Calculated properties

Crystal; Symmetry; System; Theory; Remark; Result
4H-SiC; P6_3mc; (V_Si + C_Si) complex, ground-state structure at each charge state q; HSE06 hybrid DFT; "the spin is unsure; not checked against measurements"; "min eig(Pij), elastic dipole tensor, q = -1, EF − E_VBM = 0 (positive for expansion) -13.9 eV; median eigenvalue of Pij for q = -1 and EF = Ev (positive = lattice expansion) -12.4 eV; maximum principal elastic dipole, charge -1, EF − E_VBM = 0 (positive for expansion) -4.3 eV"
amorphous gallium zinc oxide with an atomic Ga:Zn ratio of 2:1; -; Zn atom (bonded to 5 O at 1.93 to 2.46 Å), sample 7, generated by quenching, no defect introduced; HSE06 on r2SCAN geometries; "such values missed their lab check; a learned potential made the glass"; ⁶⁷Zn quadrupole coupling constant (C_Q) -15.1 MHz
F-doped amorphous In-Zn-O (one F_O, In:Zn = 1:3); -; site-averaged value; HISS; "a learned potential made the glass; not checked against measurements; some sites trap no further electrons; some of its traps are shallow in r2SCAN, and may ionise in a larger cell"; transition level ε(1+/1−) measured down from the CBM -1.11 eV
β-Si3N4(10-10) passivated by 4.5 NH2 and 4.5 NH per nm²; -; "etch step (*N)2SiF2 + HF(g) + NH3(g) → (*N)SiF3 + *NH + NH3(g) (HF breaking the Si-N back bond, with NH3 as the proton's relay; once the site has reacted with 1 HF), 1.32 nm^2 surface supercell"; ωB97M-V//r2SCAN+rVV10 with a CCSD(T) cluster correction; "not checked against measurements; a proton is already shared or passed in the adsorbed state"; E_ads of both molecules together before reaction (negative if bound) -1.31 eV
cubic GaP; -; Ta_Ga defect, μ_tot(q = +2) = 0 μB, μ_tot(q = +1) = 1 μB; DD-r2SCAN; such values missed their lab check; "Franck–Condon relaxation energy in charge state +2 after a vertical transition from charge state +1 0.13 eV; Huang–Rhys factor in charge state +2, starting from the geometry of charge state +1 4.8; effective phonon energy ħΩ in charge state +2, along the +2/+1 configuration coordinate 25 meV; Franck–Condon relaxation energy in charge state +1 after a vertical transition from charge state +2 0.13 eV; Huang–Rhys factor in charge state +1, starting from the geometry of charge state +2 4.7; effective phonon energy ħΩ in charge state +1, along the +2/+1 configuration coordinate 26 meV"
interstitial H near the Si3N4/Al0.25Ga0.75N interfaces on both polar faces; -; 5.7 Å into the amorphous Si3N4 from interface 2, the N face, (000-1), of Al0.25Ga0.75N against Si3N4, bonded to 1 N at charge +1, bonded to 1 Si at charge -1, Fermi level at the VBM of Al0.25Ga0.75N, against H2 molecules; HSE06 hybrid DFT; "one site in one model; the defect moves or rebonds away from this site; its depth differs with its charge; not checked against measurements"; E_f (q = -1) 3.00 eV
bare MgO(100); -; ordered monolayer of the amine C18H39N (R-NH2 → RNH2*, R = octadecyl), 4.55 molecules per nm², 2 per cell; BEEF-vdW on rev-vdW-DF2 geometries; not checked against measurements; per-molecule reaction energy ΔEr (from the uncoated surface and gaseous reactant, ΔEr < 0 favorable) -1.58 eV
bare α-Al2O3(1-102) slab; -; ordered monolayer of the phosphonic acid C18H39O3P (R-PO(OH)2 → RPO3H* + H*, R = octadecyl, H* on a surface anion); optB88-vdW on rev-vdW-DF2 geometries; "not checked against measurements; a small difference, which magnifies errors; at one density or more, protons moved, so the layer isn't quite the equation's product"; grafting energy per additional molecule between grafting densities of 2.74 and 4.11 nm⁻² (negative = favourable) -6.6 eV
the reaction MoO2(acac)2* → MoO2(CH3C(O)CC(CH3)O)(acac)* + H* on Mo(110) precovered with 9.1 CO per nm²; -; 1.75 nm² cell, acac: acetylacetonate; harmonic transition-state theory on RPBE//rev-vdW-DF2; may be too fast, as any rise to the separated fragments isn't counted; log10 γ (reaction probability per gas-phase collision with the surface, no blocking by the layer, 300 °C) -25.8
interstitial H near the interface of orthorhombic Hf0.5Zr0.5O2(100) on amorphous Al2O3; -; 0.1 Å into the amorphous Al2O3 from interface 1, bonded to 1 O at charge +1, bonded to 2 Al at charge -1; HSE06 hybrid DFT; "one site in one model; a metastable level; the H stays a proton, with its electrons on the stack's own atoms; its depth differs with its charge; this method missed its lab check; includes rebonding"; "vertical transition level εv(-1 → 0) above the orthorhombic Hf0.5Zr0.5O2 valence band maximum 0.46 eV; lattice relaxation energy following the vertical -1 → 0 transition 2.53 eV; mass-weighted atomic displacement on charge capture or emission, ΔQ (0/-1) 8.3 amu^½ Å"
wurtzite AlN with Zn on 8.33% of the cation sites and Zr on 8.33% of the cation sites; -; (0001) film at -1% biaxial strain, one quasi-random Al40Zn4Zr4N48 cell, uniform polarization reversal through the layered hexagonal structure; r2SCAN+rVV10; not checked against measurements; "transition-state energy for polarization switching, relative to the initial polar state 428.9 meV per formula unit; ΔE(reversed − initial), same dopant site occupancy 2.4 meV per formula unit; spontaneous polarization Ps (half the switched charge along c) 130.4 μC cm⁻²"
CHOH on Ru(10-15) with 1.2 DMBD nm⁻² preadsorbed; -; 1.69 nm² cell, dmbd: 2,3-dimethylbutadiene; rev-vdW-DF2; "this method missed its lab check on clean surfaces; the clean surface's cell may differ in width"; ΔΔE_ads vs. clean surface (positive = weaker binding) -0.11 eV
Os; P63/mmc; dissolved Ti; optB86b-vdW on r2SCAN geometries; the same calculation in r2SCAN missed its lab check on differences between solutes; equilibrium vacancy-mechanism diffusion activation energy Q, measured from its lowest-energy site 6.32 eV
rutile GeO2; P42/mnm; Mo on Ge's site, charge 0, spin 1, about D2h symmetry, nucleus: O with 3 Ge at 1.87 to 1.92 Å, 3.46 Å from the atom with the most spin, mean of 4 alike; HSE06 hybrid DFT; -; "principal component of A(¹⁷O) with the smallest absolute value -2.60 MHz; ¹⁷O HFC principal value Aii (second largest in magnitude) -3.17 MHz; principal component of A(¹⁷O) with the largest absolute value -3.82 MHz; A_iso^core(¹⁷O) 0.19 MHz"
clean InP (001) 2×4 mixed-dimer structure; -; "reaction GeH4(g) → GeH3* + H* (dissociative adsorption; GeH3 goes to the In atom and H to the P atom) at the two atoms of one dimer (bare In and bare P), slab area 2.77 nm² per cell"; rev-vdW-DF2//r2SCAN+rVV10; r2SCAN+rVV10 missed its lab check on barriers; "activation energy Ea measured from the adsorbed state 0.97 eV; TS energy relative to isolated reactants 0.68 eV; Ea,rev 1.44 eV; effective barrier (largest climb from any state to a later one along the reaction path) 0.97 eV"
polar orthorhombic HfO2 with Ti substituting for 6.25% of the cations; -; (111) epitaxial film, -2% biaxial strain, alloy modeled by one Hf30Ti2O64 SQS, polarization reversal of 32 formula units along the lowest path found without constraints; r2SCAN+rVV10; not checked against measurements; transition-state energy for polarization switching, relative to the initial polar state 26.6 meV per formula unit
rock salt-type Al0.75Sc0.25N:Zn,Si (4.17% Zn, 4.17% Si, relative to all cations); -; no applied stress, one SQS realization with cell contents Al32Sc12Si2Zn2N48; r2SCAN meta-GGA; the same calculation in r2SCAN+rVV10 missed its lab check; relative energy with respect to the wurtzite phase 247.4 meV per formula unit
H_ad on free-standing ML BiOCl; -; -; rev-vdW-DF2; "the same atoms are lower as another defect; not checked against measurements"; binding energy of the free neutral atom to the sheet (positive if bound) 0.12 eV
Si(100)-(2×1):Br with one Br per dimer atom; -; etch step (*Si)2(*SiBr)SiBr + Cl2(g) → (*Si)2SiBrCl + *SiBrCl (Cl2 breaking the Si-Si dimer bond), supercell cross-section 1.18 nm²; r2SCAN+rVV10; not checked against measurements; "adsorption energy E_ads before reaction (negative = exothermic) -0.20 eV; E_rxn (product minus isolated reactants) -0.93 eV"
reaction Ta((CH3)3CN)(N(CH3)2)3(NH2)* + H* → Ta((CH3)3CN)(N(CH3)2)2(NH2)* + HN(CH3)2* on N-terminated ε-TaN(10-11); -; -; harmonic transition-state theory on optB88-vdW//rev-vdW-DF2; "the same calculation in rev-vdW-DF2 missed its lab check on barriers; only an estimate, as no saddle converged; further bonds break past the saddle"; "lg(kf/s⁻¹) at 200 °C, site-normalised, unit coverages -7.9; lg(kf/s⁻¹) at 300 °C, site-normalised, unit coverages -4.2; lg(kf/s⁻¹) at 400 °C, site-normalised, unit coverages -1.6; log10(k_rev/s⁻¹) at 300 °C, per site at unit coverages -13.0"
α-cristobalite SiO2(101) surface with 4.9 single silanol groups per nm²; -; "N atom (in C12H31GaN3; bonded to 2 C and Ga) of reacted Ga(NEt2)3 (turned into C12H31GaN3 (with H from the slab, on O)), θ = 0.61 nm⁻²"; PBEsol ΔSCF on r2SCAN+rVV10 geometries; "not checked against measurements; other products may be lower"; core-level N 1s binding-energy shift (relative to N bonded to 2 C and Ga in gaseous Ga(NEt2)3) -0.06 eV
hydroxylated monoclinic HfO2(001), with 7.6 bridging OH per nm²; -; "surface O atom (bonded to H and 2 Hf; donating an H bond to F; 0.2 Å below the adsorbate-free surface's top heavy atom) beside reacted F2 (split into 2 × F (on Hf)), coverage 0.95 per nm²"; r2SCAN+rVV10; other products may be lower; "bond length d(O-H) 0.99 Å; minimum O–Hf bond length 2.08 Å; O-Hf bond length (max) 2.15 Å; H-to-acceptor separation in the H bond donated to fluorine 1.67 Å"
hydroxylated wurtzite ZnO(0001), with 5.6 bridging OH per nm²; -; Hf atom (bonded to 4 N, and to 2 O of the surface) of intact adsorbed Hf(NMe2)4, coverage 0.92 per nm²; HSE06 ΔSCF on r2SCAN+rVV10 geometries; "not checked against measurements; the slab has an unscreened polarization field; a bond of the surface opens; less sure for a transition metal in a compound"; Hf 4f7/2 chemical shift ΔEB relative to Hf with 4 N nearest neighbours in Hf(NMe2)4 vapour -1.69 eV
one Ag adatom on strained Pt(111) (εxx = εyy = +3%); -; -; transition-state theory on r2SCAN+rVV10 with PBEsol's prefactor; "not checked against measurements; the slab's magnetism may be an artefact; only a scale, as the barrier is under 3 kT"; single-path hopping rate in the most favourable direction at 400 °C 1.4e+11 s⁻¹
shorted FeCAP made of (001)-oriented Pca21 Hf0.5Zr0.5O2 and (100)-oriented, oxygen-terminated RuO2 electrodes; -; 8 cation planes thick, ordered alloy, rutile RuO2 strained to fit the film, abrupt single-domain model, polarization counted from cubic fluorite, with 1/2 O removed and 1/2 F added for each outermost cation at its top interface, at the bottom electrode; LDA on r2SCAN+rVV10 geometries; "the same calculation in r2SCAN+rVV10 missed its lab check; an electrode reconstructed; sensitive to spin; includes any change in the interface's bonding"; n-type Schottky barrier for P away from the electrode relative to P toward it 1.46 eV
gaseous RhMe(CO)3; -; name: tricarbonyl(methyl)rhodium; binary-encounter-Bethe (BEB) theory on G0W0 levels//ωB97X-D3(BJ); not checked against measurements; "σ_ion (total, electron impact, 10 eV) 0.373 Å²; σ_ion (total, electron impact, 12 eV) 1.39 Å²; σ_ion (total, electron impact, 15 eV) 3.03 Å²; σ_ion (total, electron impact, 20 eV) 6.49 Å²; σ_ion (total, electron impact, 30 eV) 12.2 Å²; σ_ion (total, electron impact, 50 eV) 17.1 Å²"
monolayer WS2; -; one impact of a neutral 5 eV Cl atom, θ = 0°, impact point 0.1 Å from the topmost W, trajectory 1.77 Å and 1.80 Å from two uppermost S atoms, T = 0 K, depth measured downward from the host's top atom, negative above it; r2SCAN molecular dynamics; one trajectory, not a mean; "depth coordinate of the projectile at time 1.3 fs -3.28 Å; depth coordinate of the projectile at time 12.9 fs -2.65 Å; depth coordinate of the projectile at time 24.7 fs -2.02 Å; depth coordinate of the projectile at time 41.2 fs -1.33 Å; depth coordinate of the projectile at time 44.2 fs -1.25 Å; depth coordinate of the projectile at time 75.7 fs -1.45 Å"
low-density amorphous structure of InGaZnO4 at 5.24 grams per cubic centimetre; -; "O atom (bonded to 2 Ga and 1 Zn; 3.17 Å from the defect) at interstitial H (charge +1; as a hydroxyl; nearest metals Ga at 2.4 Å, In at 2.6 Å, Zn at 2.7 Å, Ga at 2.9 Å and Zn at 3.4 Å)"; HSE06 on r2SCAN geometries; "such values missed their lab check; a learned potential made the glass"; ¹⁷O C_Q 5.11 MHz
N2 adsorbed on a bare GaAs(110) slab; -; non-dissociative adsorption, θ = 0.74 nm⁻²; HSE06-D3//r2SCAN+rVV10; the same calculation in r2SCAN+rVV10 missed its lab check; binding energy to the surface (negative if bound) -0.21 eV
ZrHfO4; P2_1; Co_i defect, chemically ordered alloy; r2SCAN with HSE06 band edges; "a lower state may be missing; less sure for a partly filled d or f shell; the host's gap may be too narrow"; "transition level ε(0/1−) measured from the VBM 4.66 eV; transition level ε(0/1−) measured down from the CBM 1.05 eV; transition level ε(1−/3−) measured from the VBM 4.99 eV; transition level ε(1−/3−) measured down from the CBM 0.72 eV"
hexagonal GaN; -; (P_N + Ca_Ga) complex, μ_tot(q = 0) = 1 μB, μ_tot(q = -1) = 0 μB; HSE06 hybrid DFT; "the pair isn't bound at some charges; such values missed their lab check"; "Franck–Condon relaxation energy in charge state 0 after a vertical transition from charge state -1 0.51 eV; Huang–Rhys factor in charge state 0, starting from the geometry of charge state -1 16; effective phonon energy ħΩ in charge state 0, along the 0/-1 configuration coordinate 26 meV; Franck–Condon relaxation energy in charge state -1 after a vertical transition from charge state 0 0.57 eV; Huang–Rhys factor in charge state -1, starting from the geometry of charge state 0 18; effective phonon energy ħΩ in charge state -1, along the 0/-1 configuration coordinate 27 meV"
the aqueous half-reaction [WOF3(OH)(H2O)]⁻ + e⁻ ⇌ [WF3(OH)3]²⁻; -; -; r2SCAN-D4/SMD//B3LYP-D4 with 12 explicit outer waters; the method's mean absolute error on like measurements is 0.30 V; E⁰ vs. standard hydrogen electrode -1.40 V